Calculated properties

crystal & system & functional & remark & result \\
\hline
amorphous InGaZnO4 of low density (5.53 g/cm³) & Zn atom (neighbours O at 1.92, 1.99 and 2.06 Å; H at 1.66 Å; nearest metal Zn at 3.21 Å; 1.66 Å from the defect) at an O vacancy holding one H (charge -1; as H on metal; the missing O was bonded to 1 In, 1 Ga and 2 Zn; nearest metals Zn at 1.9 Å, Ga at 1.9 Å, In at 2.3 Å, Zn at 2.4 Å and Ga at 3.5 Å) & HSE06 ΔSCF on r2SCAN geometries & not checked against measurements; a learned potential made the glass; it may ionize in a larger cell; metals trap two of the electrons, and in HSE06 such forms are almost never as stable as charge +1; without the cell's charged background, about 0.2 eV higher per unit of positive charge & Zn 2p BE shift vs. mean Zn BE of the defect-free film -0.13 eV \\
c-silicon & substitutional Tl dopant, charge 0, spin 1/2, about C3v symmetry, nucleus: Si with 4 Si at 2.35 to 2.36 Å, 5.82 Å from the atom with the most spin, mean of 3 alike & r2SCAN on HSE06 geometries & probably depends on the cell's size & N↑ − N↓ in the atom's Voronoi cell 0.011 electrons \\
CH₃CH₂CHCH₂(ads) on Mo(110) & - & detailed balance with unit sticking on RPBE//rev-vdW-DF2 & the same calculation in rev-vdW-DF2 missed its lab check on binding energies & desorption rate constant at 200 °C, log10(k/s⁻¹) 11.0; desorption rate constant at 300 °C, log10(k/s⁻¹) 12.2; desorption rate constant at 400 °C, log10(k/s⁻¹) 13.1 \\
Pb replacing Cu at the Σ5 [001](310) symmetrical tilt boundary of fcc Cu & 0.20 nm² of boundary per Pb atom, tensile test along the boundary normal at T = 0 K, in-plane lattice constants held fixed, 40-site bicrystal, shortest in-plane dimension 3.6 Å, boundary separation 12 Å & RPBE & not checked against measurements & change in ideal tensile strength (ITS) with respect to the undoped grain boundary -29.7 % \\
wurtzite GaN alloyed with Sc at 37.5% of the cation sites & zero stress, single Ga₃₀Sc₁₈N₄₈ SQS, homogeneous polarization switching via the nonpolar h-BN-like phase & LDA & - & spontaneous polarization Ps (half the switched charge along c) 116.1 μC/cm² \\
tantalum-doped tetragonal ZrO₂ (P42/nmc), 12.5% of cation sites occupied by Ta, with compensating vacancies on 3.12% of cation sites & zero stress, one Zr₂₇Ta₄O₆₄ special quasirandom structure (SQS) & r2SCAN & the same calculation in r2SCAN+rVV10 missed its lab check; the tetragonal cell is distorted, and is tetragonal only on average & mean static dielectric constant at fixed strain 41.1; ε_min^S (static, smallest principal value) 22.8; intermediate principal low-frequency dielectric constant at constant strain, ionic plus electronic 43.3; greatest principal value of the static relative permittivity tensor at zero strain change 57.1 \\
bare C54-TiSi2(001) & reaction MoCp2H2 → C10H11Mo* + H* (by C-H scission, with further changes of bonds; MoCp2H2 = bis(cyclopentadienyl)dihydridomolybdenum), 1.57 nm² cell & RPBE//r2SCAN+rVV10 & r2SCAN+rVV10 missed its lab check on barriers; a higher saddle may lie on the way; the slab has a lower form & TS energy relative to separated reactants 0.02 eV \\
hydroxylated low-cristobalite SiO₂(101) with 4.9 non-geminal silanols per nm² & etch step (*O)3Si(OH) + HCl(g) → (*O)2SiCl(OH) + *OH (HCl breaking the Si-O back bond), surface unit cell of 1.63 nm² & transition-state theory on ωB97M-V//r2SCAN+rVV10 with a CCSD(T) cluster correction & r2SCAN+rVV10 missed its lab check on barriers & log10 of the rate in s⁻¹ at which a free site reacts over the barrier with the gas at 1 Torr, 25 °C -18.7; log10 of the rate in s⁻¹ at which a free site reacts over the barrier with the gas at 1 Torr, 250 °C -9.9; log10 of the rate in s⁻¹ at which a free site reacts over the barrier with the gas at 1 Torr, 600 °C -5.2; log10 of the rate constant (s⁻¹) from the adsorbed state at 25 °C -13.1; log10 of the rate constant (s⁻¹) from the adsorbed state at 250 °C -2.4; log10 of the rate constant (s⁻¹) from the adsorbed state at 600 °C 3.3 \\